Calculated properties

Compound  Space group  Case  Functional  Remark  Result
Rh  Fm-3m  cleavage through a sheet of La on Rh sites in the (111) plane, 4.0 La per nm² or 1 per 4 primitive cells of the plane, neutral cell, cut between atomic planes 2.19 Å apart, with La on the relaxed surface after cleaving  r²SCAN  r2SCAN probably overstates the clean faces' magnetism  QTAIM atomic charge q(La) 1.39 e; minimum La-Rh distance 2.858 Å; height h_La above the highest host surface atom 0.97 Å
molybdenum phosphide  P-6m2  vacancy-mediated migration of La, on the Mo sublattice, in a pair with one Mo vacancy  r²SCAN  a structure wasn't relaxed in its final electronic state  Q_B(La, TS) from Bader charge analysis 1.34 e; μ(La) at the transition state 0.02 μ_B; transition-state relaxation volume 24.7 Å3; nearest lanthanum-phosphorus distance at the transition state 2.64 Å; nearest lanthanum-molybdenum distance at the transition state 3.22 Å
iridium dioxide  P4₂/mnm  vacancy-mediated migration of La, on the Ir sublattice, in a pair with one Ir vacancy  r²SCAN  a structure wasn't relaxed in its final electronic state  Q_B(La, TS) from Bader charge analysis 2.20 e; μ(La) at the transition state 0.01 μ_B; transition-state relaxation volume 12.0 Å3; nearest lanthanum-oxygen distance at the transition state 2.24 Å
added La atom in a-TiSi  -  inserted into the largest voids, then relaxed, average over sites  r²SCAN  a learned potential made the glass  Bader charge of La at its equilibrium site 1.02 e; Bader volume of La at rest 20.5 Å3; on-site magnetic moment of lanthanum in its relaxed configuration 0 μ_B; d_NN of La at its relaxed site 2.79 Å
added La atom in a-Ni₅₀Ta₅₀  -  inserted into the largest voids, then relaxed, average over sites  r²SCAN  a learned potential made the glass  Bader charge of La at its equilibrium site 0.90 e; Bader volume of La at rest 19.2 Å3; on-site magnetic moment of lanthanum in its relaxed configuration 0 μ_B; d_NN of La at its relaxed site 2.54 Å